DFT (PBEsol) predicts that Cs2AuAs (space group Cmcm) (-0.75% biaxial strain in the (001) plane) has an average volume per atom of 34.8 Å^3/atom. DFT (r2SCAN) gives orthorhombic Cu1 Ir1 Mo1 W1 (space group Pmmm) an average volume per atom of 14.3 Å^3/atom.